aqueous acid attack by H₃O⁺ on cluster-modeled AlN (Al(OH)F(H₂O)-NHAl(OH)₂(H₂O)) with hydrolytic Al-N bond rupture, with 3 extra water molecules treated explicitly, 1 mol L⁻¹ etchant, via hydrolysis / ωB97M-V/C-PCM//B3LYP-D4 (remark: this method missed its lab check; the metal has fewer neighbors than in many solids, so may react far more easily than its film; the metal may hold too few waters; ωB97M-V's barriers on metals are below measured ones; forms with a further bridge, which can be much lower, were left out) / Gibbs energy barrier at 25 °C (largest rise from the reactants or any minimum reached first) 80.9 kJ/mol / log10 of the Eyring rate per bond in s⁻¹ (25 °C, 1 mol/L of etchant) -1.4